When CdZnSn2O6 (R3) (R3 order with 54% unlike pairs) is calculated with LDA (remark: doubtful: it includes the strain energy of another functional's geometry), the ΔE relative to the R3 ordered structure (46% unlike pairs) is 40.77 meV/atom. When Li<sub>2</sub>NbBiO<sub>6</sub> (R3) (R3 order with 54% unlike pairs) is calculated with MACE-MPA-0+D3(BJ) (machine-learned potential), the ΔE relative to the R3 ordered structure (46% unlike pairs) is 44.52 meV/atom. We ran PBE on Li2NbSbO6 (R3) (R3 order with 54% unlike pairs) (remark: doubtful: it includes the strain energy of another functional's geometry) and found that its ΔE relative to the R3 ordered structure (46% unlike pairs) is 9.731 meV/atom.